First-principles data

TaW₃Se₇Te (P3m1) by r2SCAN+D3(BJ) -> cell volume per atom 21 Å^3/atom
YV₂Ru₃ (P4/mmm) by DFT-r2SCAN -> electronic density of states near the Fermi level (within about 0.2 eV) 0.790 states/eV per atom